Compound	System	Theory	Remark	Result
α-cristobalite SiO2(101) slab with 4.9 single Si–OH groups per square nanometer of surface	reaction Sn-O-H* + Ti(OMe)4 → Sn-O-Ti(OMe)3* + MeOH (next cycle's ligand exchange; following O-H* + SnCl4 → O-SnCl3* + HCl and then O-SnCl3* + H2O → O-SnCl2(OH)* + HCl and then O-SnCl2(OH)* + H2O → O-SnCl(OH)2* + HCl and then O-SnCl(OH)2* + H2O → O-Sn(OH)3* + HCl; the grafted Sn is bonded to one O and one OH of the surface), 1.63 nm² cell	r2SCAN+rVV10	the starting surface has a lower form	vibrational zero-point contribution to the adsorption energy ΔE_ads in the pre-reaction complex 0.04 eV
bare ZrO2(-111) in the monoclinic phase	reaction ZnEt2 → ZnEt* + Et* (dissociative adsorption), 1.33 nm² cell	r2SCAN+rVV10	-	vibrational zero-point contribution to the adsorption energy ΔE_ads in the pre-reaction complex 0.00 eV; zero-point energy correction to ΔE_rxn (separated reactants → product) -0.01 eV
chlorinated α-Al2O3(0001), with 5.1 terminal Cl and 5.1 bridging OH per nm²	reaction O-H* + Hf(NEtMe)4 → O-Hf(NEtMe)3* + HNEtMe (first ligand exchange), 1.37 nm² cell	r2SCAN+rVV10	-	change in the pre-reaction adsorption energy on including ZPE 0.00 eV
amorphous Si2N2O surface with 1.7 NH2/nm², 3.4 OH/nm² and 3.4 NH/nm²	etch step (*NH)(*O)SiF2 + HCl(g) → (*NH)SiClF2 + *OH (HCl breaking the Si-O back bond; once the site has reacted with 1 HF), at the Si that starts bonded to F at 1.58, F at 1.60, O at 1.62 and N at 1.68 Å, whose 1.62 Å bond breaks, 1.18 nm² cell	r2SCAN+rVV10	a proton is already shared or passed in the adsorbed state; one patch of a glass that a learned potential made; one site of one small amorphous model; the surface is metastable, as it has a lower form	ZPE(adsorbed reactant state) − ZPE(separated reactants) 0.13 eV
mono-H-terminated Ge(111), one H per top-layer Ge	etch step (*Ge)SiHCl2 + H(g) → *Ge• + SiH2Cl2(g) (H• breaking the last Si-Ge back bond, from the Si side), 1.25 nm² cell	r2SCAN+rVV10	-	ZPE contribution to the adsorption energy of the unreacted adsorbed state 0.02 eV
Si(100)-(2×1), with one Cl on each dimer atom	etch step (*Si)2(*SiCl)SiCl + HCl(g) → (*Si)(*SiCl)SiCl2 + *SiH (HCl breaking the Si-Si back bond; doped with P; P in place of a subsurface Si, two bonds from the site), 1.18 nm² cell	r2SCAN+rVV10	a state is metallic, and so sensitive to the k-mesh	ZPE(adsorbed reactant state) − ZPE(separated reactants) 0 eV
amorphous Si3N4 with 4.3 F and 4.3 NH per nm²	etch step (*N)3SiF + CF4(g) → (*N)2SiF2 + *N(CF3) (CF4 breaking the Si-N back bond), at the Si that starts bonded to F at 1.58, N at 1.73, N at 1.77 and N at 1.80 Å, whose 1.73 Å bond breaks, 1.16 nm² cell	r2SCAN+rVV10	one patch of a glass that a learned potential made; one site of one small amorphous model; the surface is metastable, as it has a lower form	ZPE(adsorbed reactant state) − ZPE(separated reactants) 0.01 eV